compound; space group; method; formation energy per atom [eV per atom]
ZnBeSi2N4; I-4; r²SCANh; -1.2